{"compound": "Ta(CH3)3(NH2)Cl2* decomposition to Ta(CH3)2(NH2)Cl2* and CH3* over the N-terminated (10-11) facet of epsilon-TaN", "method": "rev-vdW-DF2", "remark": "this method missed its lab check; a bond is so stretched that an adsorbate may be little more than its pieces; a pose with a barely broken bond is lower; no saddle was found on the path; further bonds break past the saddle", "proposed-path barrier height above the adsorbed initial state [eV]": 0.00}
{"compound": "reaction AlH(EtCp)* → AlH* + (EtCp)* on Al-terminated NiAl(100)", "method": "RPBE//rev-vdW-DF2", "remark": "an adsorbate's ring lies on the surface, and has nearly left its metal; the barrier may be far too high, as the path may not begin at the reactant's lowest pose; no saddle, as the path falls straight to the products", "proposed-path barrier height above the adsorbed initial state [eV]": 0.49}